First-principles data

r²SCAN+rVV10 predicts that Sr2Sb2C6Se5 (R-3m, No. 166) has a modulus of elasticity in shear of 28 GPa and a tensile modulus of 72.4 GPa. hybrid DFT (HSE06) predicts that LiInBr2 (I4/mcm, No. 140) has a computed minimum direct band gap of 1.21 eV. DFT (r2SCAN) gives LiPd2F5 (Cc, No. 9) a magnetic moment per atom of 0.0 μB/atom. r²SCAN+D3 gives Na3Bi3O8 (Pm, No. 6) an enthalpy of formation of -1.4 eV per atom. HSE06+D3 predicts that As2Se2S (Cc, No. 9) has a computed electronic band gap of 1.3 eV. Measurements on As2Se2S (amorphous) find an optical gap of 1.62 eV (298 K, photon energy where absorption coefficient is about 8 cm-1, optical transmission). DFT (r2SCAN) predicts that Fe2B2O5 (P-1) has a highest magnetic moment on any atom of 3.37 μ_B and a magnetisation μ0M of 0.00 T. r²SCAN+U gives TlMoF8 (I-4m2, No. 119) a volume per atom of 12 A^3/atom. r²SCAN+U gives MnTaO3F (Pmn2_1, No. 31) a magnetic moment per atom of 0.0 μB/atom. DFT (r2SCAN) gives Mo3B (Cmcm) a volume per atom of 13 A^3/atom. r²SCAN with spin-orbit coupling in second variation gives Hf2MnFe (P4/mmm, No. 123) a r2SCAN m_orb at the site with the largest local moment of -0.030 μ_B. DFT (r2SCAN) predicts that GdPt4Pb (F-43m, No. 216) has a volume per atom of 19 A^3/atom. DFT (r2SCAN) predicts that Lu2PdAl (Fm-3m, No. 225) has a volume per atom of 21 A^3/atom. DFT (r2SCAN) gives Li3OsO4 (P21/c) an enthalpy of formation of -1.7 eV per atom. DFT (PBE) gives Nd4Ni5Ga3 (Pm, No. 6) a modulus of elasticity in shear of 21 GPa and a tensile modulus of 58 GPa. DFT (r2SCAN) predicts that SrSmIr (Pbcm, No. 57) has a mass density of 8.07 g/cm3, a formation energy ΔEcp relative to the most competing phases of -2 meV atom⁻¹ and a Fermi-level density of states of 0.31 per eV per atom. r²SCAN+rVV10 gives Cs5AuSe3 (Cccm, No. 66) a mass density of 4.49 g/cm3 and an atomization energy per atom of 2.85 eV per atom. DFT (r2SCAN) predicts that SrHg2 (P6/mmm, No. 191) has a compression modulus of 37 GPa. DFT (r2SCAN) predicts that Li2MgNi4O8 (C2/m, No. 12) has an enthalpy of formation of -1.5 eV per atom. DFT (r2SCAN) gives KZnAs (P-6m2) a compression modulus of 36 GPa. DFT (PBE) predicts that PrGa2 (P6/mmm, No. 191) (remark: 4f moments left out) has a magnetic moment per atom of 0.0 μB/atom. DFT (r2SCAN) predicts that Na7Fe3O8 (C2, No. 5) has an enthalpy of formation of -1.6 eV per atom. r²SCAN+rVV10 gives hexagonal antiperovskite Ba3SbN a mass density of 5.59 g/cm3 and an atomization energy per atom of 3.99 eV per atom. r²SCAN+U gives CoMoCl5 (C2/m, No. 12) an enthalpy of formation of -1.2 eV per atom. a learned potential, which relaxed it where DFT didn't predicts that Zr3Nb2Ga3B (P6_3/mcm, No. 193) has a MLIP-optimized volume of 16.97 A^3/atom, an energy of formation from structural optimisation using only a machine-learning force field of -0.630 eV per atom and an energy above the convex hull after relaxation with a machine-learned potential alone of 27 meV atom⁻¹.